Relaxed structures from a DFT study of these cases:
- an O vacancy with added 2 H near the interface of orthorhombic HfO2(100) on amorphous SiO2
- an O vacancy near the interface of orthorhombic HfO2(100) on amorphous SiO2

They can include metastable forms and reference structures, such as a clean host or a free molecule. Learned potentials proposed many of the starting structures, and made any amorphous part.

A periodic cell (H2Hf50O173Si37, charge +4), relaxed in r2SCAN:
262
Lattice="11.2608 0 0 0.0512 11.2991 0 0 0 25.829" pbc="T T T"
O 11.142 10.233 0.038
O 6.7 1.064 0.119
O 2.847 6.01 0.109
O 4.925 7.65 0.173
O 9.258 1.877 0.291
O 0.318 6.738 0.294
O 7.226 8.834 0.264
O 4.837 4.111 0.437
O 2.437 10.908 0.38
Hf 2.419 1.825 0.906
Hf 9.069 4.082 0.906
Hf 1.075 4.926 0.874
Hf 3.527 9.251 0.984
Hf 11.233 8.554 1.141
Hf 4.597 5.88 1.208
Hf 6.79 10.678 1.219
Hf 5.887 2.76 1.324
Hf 10.421 0.593 1.416
Hf 8.186 7.356 1.358
O 4.223 1.57 1.796
O 10.86 3.675 1.838
O 8.745 10.682 1.759
O 6.531 6.156 1.856
O 1.835 8.409 1.872
O 7.675 3.298 2.404
O 2.025 3.377 2.428
O 5.312 10.058 2.39
O 0.934 1.076 2.479
O 9.881 7.88 2.522
O 3.25 5.561 2.64
O 8.851 5.562 2.563
O 4.153 7.873 2.596
O 6.484 0.994 2.715
O 10.992 10.165 2.677
O 0.725 6.093 2.953
O 7.475 8.591 2.996
O 9.769 1.594 3.137
O 5.3 3.911 3.072
O 3.002 10.666 3.086
Hf 2.406 7.288 3.545
Hf 4.587 0.501 3.569
Hf 0.266 2.819 3.571
Hf 7.018 5.064 3.586
Hf 9.221 9.635 3.66
Hf 5.614 8.548 3.896
Hf 7.925 1.78 3.98
Hf 3.413 4.034 3.957
Hf 10.257 6.257 3.963
Hf 1.243 10.824 3.965
O 3.459 1.93 4.501
O 10.294 4.185 4.53
O 5.799 6.475 4.475
O 1.232 8.722 4.501
O 8.067 11.023 4.55
O 7.284 3.522 5.04
O 9.53 8.049 5.025
O 5.036 10.294 5.01
O 0.485 1.281 5.096
O 2.732 5.79 5.098
O 1.65 3.528 5.204
O 8.413 5.78 5.189
O 3.912 8.037 5.204
O 6.127 1.265 5.291
O 10.643 10.325 5.285
O 4.644 4.231 5.724
O 6.907 8.765 5.683
O 9.113 1.971 5.823
O 0.126 6.467 5.75
O 2.395 11.023 5.779
Hf 2.27 1.785 6.239
Hf 9.076 4.042 6.221
Hf 4.566 6.307 6.188
Hf 0.071 8.563 6.213
Hf 6.818 10.812 6.216
Hf 8.075 7.37 6.518
Hf 3.613 9.606 6.538
Hf 10.334 0.585 6.611
Hf 5.833 2.856 6.561
Hf 1.364 5.096 6.597
O 6.39 6.174 7.127
O 1.911 8.427 7.096
O 4.087 1.74 7.196
O 10.874 3.929 7.227
O 8.614 10.81 7.248
O 9.838 7.921 7.618
O 5.353 10.184 7.621
O 7.6 3.398 7.672
O 3.168 5.599 7.666
O 0.812 1.127 7.774
O 8.745 5.62 7.816
O 4.276 7.915 7.814
O 6.474 1.1 7.899
O 1.986 3.357 7.875
O 11.012 10.146 7.856
O 7.49 8.516 8.317
O 5.301 3.877 8.434
O 0.776 6.2 8.378
O 3.011 10.715 8.389
O 9.718 1.737 8.61
Hf 4.653 0.59 8.843
Hf 2.52 7.395 8.79
Hf 9.193 9.644 8.835
Hf 0.167 2.872 8.918
Hf 6.93 5.185 8.866
Hf 10.149 6.346 9.095
Hf 7.784 1.907 9.176
Hf 3.461 4.022 9.187
Hf 5.669 8.638 9.221
Hf 1.203 10.815 9.221
O 1.286 8.752 9.64
O 5.666 6.55 9.694
O 3.469 1.886 9.949
O 10.302 4.288 9.912
O 8.284 0.013 10.149
O 2.767 5.788 10.188
O 9.586 8.063 10.166
O 5.104 10.405 10.206
O 7.444 3.619 10.394
O 8.358 5.969 10.396
O 10.682 10.246 10.386
O 6.103 1.468 10.505
O 1.667 3.493 10.488
O 3.868 8.138 10.548
O 0.385 1.292 10.573
O 7.018 8.986 10.874
O 4.64 4.278 11.011
O 11.275 6.485 11.019
O 2.288 10.89 11.147
Hf 0.158 8.49 11.319
Hf 4.463 6.374 11.427
Hf 2.278 1.609 11.504
Hf 6.58 10.964 11.521
Hf 9.929 0.368 11.583
Hf 9.055 4.412 11.563
Hf 1.338 5.148 11.558
Hf 8.204 7.635 11.808
O 9.096 2.247 11.917
Hf 5.964 3.086 12.022
O 6.382 6.404 12.147
Hf 3.34 9.455 12.322
O 1.755 8.289 12.35
O 10.948 4.103 12.473
O 9.873 8.562 12.741
O 8.305 10.975 12.691
H 8.658 2.176 12.784
O 2.746 5.909 12.801
O 3.517 1.112 12.968
O 6.132 1.292 13.032
O 8.839 5.94 13.004
O 5.161 10.405 13.014
O 1.975 3.355 13.24
O 7.51 3.929 13.176
O 4.57 7.689 13.18
O 10.847 10.868 13.155
O 4.677 3.47 13.502
O 7.25 8.35 13.486
Si 6.093 7.265 13.569
H 8.232 10.763 13.638
Si 4.837 0.561 13.76
Si 0.456 3.825 13.869
Si 10.337 9.547 13.998
Si 7.856 5.245 14.164
O 2.789 9.839 14.198
Si 3.337 3.503 14.345
O 0.782 5.348 14.356
Si 2.301 6.04 14.421
O 11.092 2.586 14.603
O 6.526 6.087 14.626
O 0.324 8.853 14.692
O 3.214 4.922 15.111
O 9.139 9.722 15.075
O 2.382 7.414 15.185
Si 1.869 8.965 15.19
O 4.842 0.706 15.37
O 2.948 2.365 15.411
O 8.779 5.003 15.447
O 0.396 0.315 15.905
Si 11.075 1.805 16.052
O 9.466 7.413 16.338
O 9.509 1.696 16.404
Si 4.157 1.84 16.372
O 5.098 3.163 16.515
Si 9.138 8.995 16.579
Si 9.428 5.838 16.721
O 1.758 9.546 16.701
O 10.847 5.117 17.018
O 0.628 2.751 17.071
Si 0.533 10.525 17.139
O 7.526 3.099 17.292
O 7.712 9.173 17.347
O 10.385 9.718 17.326
O 3.686 1.396 17.849
Si 8.755 2.192 17.757
Si 6.07 3.585 17.756
Si 11.148 3.853 18.02
O 8.641 5.601 18.08
O 6.111 5.157 18.151
O 0.723 0.124 18.457
O 8.236 0.899 18.543
O 9.821 3.097 18.583
Si 7.035 8.929 18.846
O 5.596 2.706 19.02
Si 7.348 5.831 19.004
O 5.425 9.041 19.124
O 0.808 4.292 19.237
O 7.327 7.407 19.247
Si 4.267 1.838 19.335
O 1.317 6.87 19.612
O 7.748 9.978 19.838
Si 8.455 0.094 19.927
O 0.629 9.361 19.889
Si 0.337 10.931 19.949
O 4.693 0.513 20.118
O 10.052 11.162 20.206
Si 1.215 5.411 20.308
O 3.317 2.67 20.363
O 7.511 5.088 20.42
O 3.09 8.701 20.423
Si 1.552 8.211 20.495
Si 4.696 8.765 20.57
O 2.665 5.111 20.923
O 1.079 0.425 21.087
O 7.927 1.008 21.12
O 5.124 4.359 21.155
O 5.222 7.404 21.284
Si 3.613 3.916 21.397
O 0.183 5.487 21.564
Si 4.716 0.151 21.703
Si 6.612 4.632 21.685
O 5.112 9.885 21.672
O 0.982 7.941 21.999
O 7.242 3.29 22.295
O 3.305 0.389 22.401
Si 7.244 1.69 22.376
Si 1.734 0.638 22.528
O 5.763 1.067 22.524
Si 0.409 6.599 22.726
O 6.497 5.769 22.837
Si 5.469 7.018 22.835
O 3.435 3.674 23.003
O 1.445 2.118 23.126
O 4.072 6.711 23.591
O 10.321 6.711 23.612
O 1.225 10.876 23.639
O 8.109 1.373 23.726
O 6.182 8.221 23.691
O 1.577 6.213 23.775
Si 2.566 2.839 24.079
Si 2.788 6.94 24.568
O 3.361 1.743 24.956
O 2.61 8.464 25.115
Si 7.904 1.894 25.21
Si 10.126 6.404 25.196
Si 5.873 8.68 25.178
Si 1.132 11.063 25.215
O 1.889 3.558 25.445
O 10.624 4.745 25.468
O 7.408 3.393 25.594
O 5.191 10.097 25.588
O 0.589 1.231 25.768
O 8.588 5.859 25.784
O 9.628 7.956 25.798

A periodic cell (H2Hf50O173Si37, charge +4), relaxed in r2SCAN:
262
Lattice="11.2608 0 0 0.0512 11.2991 0 0 0 25.829" pbc="T T T"
O 11.145 10.263 0.022
O 6.708 1.092 0.11
O 2.845 6.031 0.121
O 4.922 7.677 0.164
O 7.23 8.854 0.249
O 9.269 1.904 0.294
O 0.316 6.754 0.296
O 4.845 4.133 0.429
O 2.443 10.93 0.369
Hf 2.434 1.852 0.891
Hf 9.078 4.107 0.904
Hf 1.079 4.943 0.861
Hf 3.533 9.274 0.973
Hf 11.249 8.583 1.12
Hf 4.611 5.903 1.194
Hf 6.804 10.701 1.2
Hf 5.907 2.789 1.317
Hf 8.2 7.384 1.35
Hf 10.441 0.622 1.408
O 8.761 10.706 1.743
O 4.24 1.602 1.784
O 10.867 3.706 1.841
O 6.543 6.182 1.845
O 1.843 8.44 1.877
O 7.695 3.331 2.402
O 2.042 3.414 2.414
O 5.34 10.094 2.386
O 0.955 1.114 2.472
O 9.901 7.911 2.511
O 3.289 5.595 2.645
O 8.864 5.597 2.565
O 4.169 7.916 2.59
O 6.509 1.032 2.701
O 11.022 10.191 2.652
O 0.745 6.119 2.954
O 7.49 8.617 2.983
O 9.791 1.62 3.141
O 5.324 3.933 3.068
O 3.033 10.701 3.066
Hf 2.43 7.315 3.537
Hf 4.617 0.541 3.554
Hf 0.285 2.859 3.566
Hf 7.03 5.102 3.582
Hf 9.236 9.671 3.628
Hf 5.635 8.58 3.891
Hf 1.279 10.858 3.943
Hf 7.943 1.818 3.975
Hf 3.436 4.064 3.953
Hf 10.275 6.287 3.958
O 3.485 1.96 4.503
O 10.314 4.227 4.538
O 5.813 6.514 4.465
O 1.284 8.76 4.523
O 8.088 11.062 4.527
O 7.31 3.564 5.039
O 9.55 8.091 5.021
O 5.058 10.334 5.001
O 0.518 1.315 5.087
O 2.752 5.819 5.085
O 1.67 3.554 5.186
O 8.429 5.829 5.195
O 3.915 8.07 5.205
O 10.661 10.367 5.206
O 6.149 1.308 5.276
O 4.666 4.267 5.717
O 0.172 6.522 5.741
O 6.932 8.803 5.674
O 9.141 2.021 5.844
O 2.417 11.061 5.772
Hf 2.312 1.813 6.244
Hf 9.061 4.101 6.226
Hf 4.586 6.342 6.187
Hf 0.067 8.601 6.173
Hf 6.843 10.86 6.205
Hf 10.373 0.599 6.53
Hf 8.086 7.411 6.539
Hf 3.684 9.659 6.531
Hf 5.853 2.89 6.569
Hf 1.393 5.124 6.574
O 6.417 6.21 7.119
O 4.118 1.794 7.214
O 10.877 3.956 7.209
O 1.874 8.694 7.248
O 8.635 10.912 7.202
O 3.163 5.649 7.632
O 9.854 7.954 7.628
O 5.424 10.205 7.625
O 7.629 3.43 7.68
O 10.96 10.148 7.702
O 0.783 1.139 7.821
O 2.017 3.382 7.814
O 4.266 7.948 7.781
O 6.497 1.15 7.879
O 8.784 5.665 7.857
O 7.498 8.559 8.325
O 3.138 10.791 8.325
O 5.326 3.922 8.424
O 0.767 6.192 8.374
Hf 0.165 2.97 8.837
Hf 2.538 7.367 8.8
Hf 9.182 9.73 8.799
Hf 4.734 0.616 8.881
O 9.763 1.838 8.903
Hf 6.947 5.232 8.874
Hf 1.298 10.488 8.936
Hf 7.782 1.929 9.208
Hf 3.491 3.961 9.195
Hf 10.159 6.513 9.164
Hf 5.653 8.663 9.245
O 5.638 6.563 9.682
O 1.16 8.609 9.657
O 3.573 1.928 9.983
O 10.46 4.425 10.025
O 8.27 11.249 10.016
O 2.74 5.726 10.137
O 9.529 8.257 10.231
O 5.069 10.423 10.243
O 10.785 10.483 10.211
O 1.63 3.385 10.402
O 7.436 3.681 10.375
O 8.391 6.013 10.409
O 6.171 1.463 10.523
O 3.799 8.13 10.474
O 6.889 8.896 10.929
O 2.136 10.954 10.924
O 4.633 4.285 11.013
O 11.217 6.654 11.056
Hf 1.139 5.15 11.343
Hf 4.381 6.368 11.4
Hf 0.092 8.749 11.434
Hf 2.327 1.538 11.527
O 0.229 1.578 11.517
Hf 9.756 0.305 11.575
Hf 9.008 4.416 11.585
Hf 6.638 10.877 11.626
H 11.196 2.462 11.81
O 8.939 2.224 11.908
Hf 8.151 7.614 11.859
Hf 5.948 3.034 11.989
O 6.295 6.321 12.141
O 1.767 8.425 12.289
Hf 3.331 9.567 12.363
O 10.932 4.08 12.515
O 8.342 10.836 12.58
O 2.455 5.89 12.707
H 8.506 2.148 12.778
O 9.827 8.271 12.849
O 3.468 0.716 12.933
O 10.88 10.449 12.891
O 6.095 1.22 13.018
O 8.74 5.852 13.025
O 4.476 7.621 13.145
O 5.252 10.268 13.128
O 7.428 3.857 13.207
O 1.941 3.216 13.257
O 4.545 3.183 13.386
O 7.176 8.232 13.532
Si 5.996 7.173 13.563
Si 4.868 0.445 13.797
Si 0.459 3.733 13.903
Si 10.235 9.379 14.003
Si 7.757 5.173 14.197
O 2.778 9.766 14.247
Si 3.289 3.429 14.31
Si 2.22 5.963 14.367
O 11.02 2.496 14.585
O 0.778 5.168 14.56
O 6.4 5.984 14.626
O 0.275 8.786 14.721
O 3.32 4.92 14.912
O 9.106 9.645 15.109
O 2.321 7.326 15.156
Si 1.821 8.878 15.197
O 4.816 0.691 15.388
O 2.914 2.356 15.444
O 8.684 4.976 15.482
O 0.348 0.246 15.892
Si 11.015 1.733 16.045
O 9.454 1.622 16.416
Si 4.138 1.83 16.386
O 9.437 7.361 16.378
O 5.072 3.16 16.517
Si 9.116 8.948 16.608
Si 9.375 5.79 16.748
O 1.726 9.469 16.707
O 10.78 5.045 17.033
O 0.568 2.686 17.062
Si 0.509 10.463 17.132
O 7.498 3.086 17.28
O 7.698 9.133 17.391
O 10.361 9.671 17.361
Si 8.697 2.141 17.755
Si 6.049 3.583 17.756
O 3.683 1.376 17.863
Si 11.092 3.783 18.023
O 8.615 5.568 18.125
O 6.089 5.151 18.166
O 0.74 0.068 18.441
O 8.129 0.87 18.544
O 9.773 3.02 18.596
Si 7.019 8.903 18.881
O 5.582 2.708 19.024
Si 7.322 5.81 19.038
O 5.404 9.022 19.134
O 0.749 4.236 19.242
Si 4.267 1.826 19.342
O 7.303 7.382 19.302
O 1.221 6.836 19.595
Si 8.416 0.081 19.924
O 0.573 9.341 19.926
O 7.72 9.956 19.883
Si 0.313 10.917 19.931
O 4.724 0.515 20.134
O 10.027 11.184 20.141
Si 1.158 5.375 20.292
O 3.3 2.654 20.358
O 7.488 5.054 20.448
O 3.048 8.635 20.36
Si 1.505 8.173 20.473
Si 4.645 8.73 20.557
O 2.627 5.101 20.878
O 1.042 0.423 21.075
O 7.929 1.008 21.129
O 5.086 4.376 21.14
O 5.188 7.382 21.285
Si 3.579 3.918 21.371
O 0.164 5.443 21.581
Si 4.697 0.129 21.711
Si 6.568 4.613 21.7
O 5.006 9.848 21.679
O 0.99 7.898 21.995
O 7.156 3.257 22.322
O 3.286 0.442 22.378
Si 7.228 1.658 22.389
Si 1.71 0.656 22.505
O 5.78 0.971 22.565
Si 0.404 6.569 22.727
Si 5.448 7.014 22.836
O 6.46 5.752 22.852
O 3.403 3.691 22.981
O 1.413 2.131 23.114
O 4.053 6.727 23.602
O 10.314 6.715 23.606
O 1.228 10.89 23.628
O 8.129 1.381 23.728
O 6.176 8.221 23.68
O 1.562 6.198 23.795
Si 2.543 2.851 24.057
Si 2.769 6.95 24.573
O 3.35 1.76 24.933
O 2.587 8.475 25.121
Si 7.919 1.917 25.204
Si 10.128 6.422 25.192
Si 5.876 8.698 25.163
Si 1.14 11.088 25.201
O 1.887 3.577 25.432
O 10.627 4.761 25.462
O 7.421 3.417 25.589
O 5.196 10.117 25.576
O 0.6 1.256 25.761
O 8.594 5.882 25.784
O 9.635 7.98 25.786

A periodic cell (H2Hf50O173Si37, charge +2), relaxed in r2SCAN:
262
Lattice="11.2608 0 0 0.0512 11.2991 0 0 0 25.829" pbc="T T T"
O 11.149 10.23 0.04
O 6.698 1.069 0.138
O 2.85 6.012 0.154
O 4.922 7.645 0.201
O 9.262 1.891 0.299
O 0.32 6.75 0.314
O 7.225 8.838 0.262
O 4.84 4.122 0.431
O 2.441 10.913 0.39
Hf 2.408 1.836 0.926
Hf 9.067 4.099 0.932
Hf 1.073 4.939 0.917
Hf 3.533 9.271 1.041
Hf 11.238 8.567 1.166
Hf 6.797 10.68 1.241
Hf 5.879 2.774 1.345
Hf 4.605 5.874 1.254
Hf 10.421 0.605 1.431
Hf 8.187 7.372 1.381
O 4.221 1.579 1.786
O 10.858 3.675 1.84
O 8.75 10.693 1.755
O 6.542 6.171 1.864
O 1.839 8.415 1.882
O 7.673 3.308 2.415
O 2.021 3.389 2.426
O 5.308 10.054 2.392
O 0.943 1.083 2.466
O 9.883 7.892 2.537
O 8.855 5.575 2.563
O 4.148 7.88 2.625
O 6.472 1 2.727
O 3.241 5.564 2.661
O 10.992 10.18 2.684
O 0.725 6.097 2.944
O 7.475 8.619 2.994
O 9.768 1.603 3.13
O 5.298 3.948 3.054
O 3.007 10.665 3.058
Hf 4.586 0.505 3.586
Hf 0.266 2.827 3.593
Hf 7.027 5.082 3.614
Hf 2.408 7.294 3.579
Hf 9.231 9.649 3.691
Hf 5.621 8.56 3.932
Hf 7.922 1.796 4.004
Hf 3.42 4.044 3.988
Hf 10.262 6.269 3.982
Hf 1.25 10.83 3.979
O 3.47 1.944 4.475
O 10.293 4.203 4.517
O 5.796 6.49 4.468
O 1.235 8.732 4.501
O 8.072 11.041 4.546
O 9.528 8.064 5.029
O 5.041 10.314 5.019
O 0.496 1.284 5.059
O 7.276 3.546 5.052
O 2.735 5.799 5.106
O 1.661 3.532 5.204
O 8.422 5.8 5.183
O 3.916 8.051 5.226
O 6.151 1.286 5.314
O 10.665 10.327 5.294
O 4.65 4.238 5.722
O 0.15 6.492 5.728
O 6.909 8.787 5.685
O 9.117 1.997 5.785
O 2.425 11.035 5.752
Hf 9.07 4.061 6.245
Hf 4.565 6.317 6.218
Hf 0.071 8.578 6.245
Hf 2.282 1.791 6.255
Hf 6.831 10.842 6.253
Hf 8.085 7.394 6.541
Hf 10.319 0.615 6.625
Hf 5.843 2.866 6.623
Hf 1.365 5.109 6.613
Hf 3.627 9.633 6.574
O 6.393 6.201 7.099
O 1.912 8.492 7.115
O 4.112 1.719 7.177
O 10.895 3.95 7.171
O 8.627 10.781 7.215
O 9.848 7.927 7.61
O 5.38 10.203 7.646
O 0.837 1.127 7.669
O 7.611 3.42 7.705
O 3.161 5.629 7.675
O 8.737 5.649 7.788
O 4.279 7.938 7.82
O 1.995 3.373 7.887
O 10.976 10.171 7.898
O 6.515 1.137 7.958
O 0.778 6.231 8.335
O 7.498 8.525 8.328
O 5.249 3.928 8.416
O 3.048 10.753 8.395
O 9.74 1.728 8.459
Hf 2.529 7.384 8.817
Hf 4.71 0.636 8.881
Hf 0.184 2.884 8.905
Hf 6.913 5.205 8.868
Hf 9.168 9.687 8.893
Hf 10.16 6.35 9.089
Hf 5.672 8.666 9.241
Hf 1.212 10.798 9.182
Hf 7.892 1.959 9.305
Hf 3.421 4.061 9.279
O 1.258 8.732 9.626
O 5.662 6.583 9.662
O 10.234 4.304 9.781
O 3.509 1.949 9.938
O 8.321 11.255 10.071
O 2.724 5.822 10.238
O 9.604 8.083 10.165
O 5.13 10.441 10.248
O 0.499 1.222 10.259
O 7.282 3.715 10.388
O 8.367 5.975 10.361
O 1.601 3.514 10.537
O 3.875 8.186 10.521
O 10.71 10.277 10.529
O 6.136 1.472 10.565
O 7.042 8.99 10.889
O 4.636 4.3 11.027
O 11.264 6.454 10.984
O 2.258 10.86 11.127
O 9.089 2.227 11.169
Hf 0.199 8.446 11.315
Hf 4.448 6.399 11.419
Hf 2.253 1.598 11.458
Hf 9.013 4.32 11.474
Hf 6.658 10.977 11.546
Hf 10.077 0.571 11.592
Hf 1.261 5.175 11.838
Hf 8.226 7.591 11.777
Hf 5.906 3.089 12.079
O 6.388 6.425 12.11
O 1.828 8.265 12.317
Hf 3.38 9.509 12.291
O 10.824 3.944 12.445
O 9.897 8.554 12.745
O 8.46 11.128 12.665
O 3.021 5.788 12.808
O 3.51 0.981 12.91
O 8.824 5.902 12.963
O 5.225 10.374 13.044
O 6.139 1.28 13.073
O 1.89 3.196 13.139
O 4.614 7.767 13.138
Si 0.229 2.632 13.168
O 7.477 3.894 13.162
O 10.883 10.811 13.41
O 4.524 3.395 13.541
Si 6.115 7.286 13.529
O 7.309 8.333 13.476
H 8.356 11.156 13.627
Si 4.838 0.535 13.749
O 0.784 5.866 13.704
H 0.254 11.213 14.038
Si 7.846 5.222 14.113
Si 10.303 9.353 14.088
O 2.729 9.87 14.169
Si 3.123 3.446 14.321
Si 2.258 6.087 14.287
O 6.513 6.08 14.576
O 11.05 2.499 14.692
O 0.347 8.744 14.753
O 2.81 4.812 15.118
O 2.549 7.401 15.155
Si 1.929 8.896 15.168
O 9.138 9.611 15.161
O 4.818 0.694 15.366
O 2.85 2.275 15.404
O 8.71 4.992 15.445
O 0.401 0.246 15.929
Si 11.042 1.74 16.113
Si 4.102 1.828 16.334
O 9.506 7.35 16.405
O 9.485 1.549 16.5
O 5.012 3.178 16.495
Si 9.408 5.762 16.707
Si 9.177 8.918 16.665
O 1.819 9.478 16.689
O 10.809 5.013 17.008
O 0.571 2.631 17.193
O 7.471 3.067 17.217
Si 0.599 10.437 17.152
O 7.758 9.123 17.435
O 10.444 9.648 17.378
Si 6.024 3.583 17.7
O 3.679 1.374 17.833
Si 8.663 2.149 17.766
Si 11.073 3.785 18.053
O 6.098 5.151 18.119
O 8.629 5.566 18.087
O 0.86 0.007 18.473
O 8.031 0.923 18.59
O 9.716 3.061 18.603
Si 7.042 8.887 18.91
O 5.57 2.728 18.991
Si 7.333 5.79 18.998
O 5.427 9.016 19.154
Si 4.26 1.834 19.305
O 0.693 4.264 19.289
O 7.312 7.359 19.307
O 1.234 6.854 19.638
Si 8.407 0.094 19.925
O 7.746 9.947 19.904
Si 0.324 10.917 19.941
O 0.53 9.334 20.012
O 10.035 11.239 19.999
O 4.723 0.525 20.105
O 3.296 2.651 20.338
Si 1.153 5.388 20.329
O 7.478 5.026 20.405
O 3.045 8.681 20.368
Si 1.511 8.186 20.524
Si 4.648 8.746 20.576
O 2.627 5.086 20.886
O 0.983 0.434 21.116
O 7.976 0.953 21.195
O 5.083 4.35 21.153
O 5.162 7.395 21.311
Si 3.573 3.895 21.381
O 0.17 5.462 21.621
Si 4.685 0.156 21.688
Si 6.575 4.605 21.678
O 5.026 9.878 21.675
O 1.031 7.897 22.049
O 3.263 0.444 22.338
O 7.195 3.258 22.289
Si 7.233 1.661 22.404
Si 1.692 0.657 22.534
O 5.756 1.023 22.529
O 6.481 5.757 22.816
Si 0.425 6.572 22.781
Si 5.443 7.002 22.858
O 3.388 3.66 22.984
O 1.394 2.133 23.132
O 4.064 6.676 23.625
O 10.328 6.724 23.639
O 1.239 10.878 23.649
O 6.156 8.208 23.706
O 8.095 1.377 23.755
O 1.585 6.18 23.827
Si 2.527 2.844 24.09
Si 2.79 6.935 24.618
O 3.325 1.737 24.941
O 2.618 8.464 25.131
Si 7.9 1.905 25.241
Si 10.126 6.416 25.228
Si 5.859 8.676 25.201
Si 1.139 11.065 25.23
O 1.879 3.57 25.456
O 10.623 4.761 25.489
O 7.405 3.405 25.607
O 5.185 10.098 25.598
O 0.586 1.234 25.763
O 8.584 5.873 25.793
O 9.63 7.969 25.816
